formula & symmetry & case & method & remark & N↑ − N↓ in the atom's Voronoi cell [electrons] \\
\hline
monoclinic HfO$_2$ & P2$_1$/c & Sr replacing Hf adjacent to Ti replacing Hf (Sr$_{Hf}$–Ti$_{Hf}$), charge -1, spin 1/2, about C1 symmetry, nucleus: Hf with 7 O at 1.98 to 2.31 Å, 2.2 Å from the atom with the most spin & PBEsol on HSE06 geometries & this charge is never the stable one & -0.010 \\